Calculated properties

Task: estimate the r²SCAN+rVV10 result for a Zr monomer on Mo(110).
Answer: distance to the nearest Mo atom (at the easiest hop's saddle) 2.55 Å, height above the clean surface's outermost atom (at the easiest hop's saddle) 2.07 Å, Bader charge (at the easiest hop's saddle) 0.83 e and magnitude of its Hirshfeld spin moment (at the easiest hop's saddle) 0.30 μB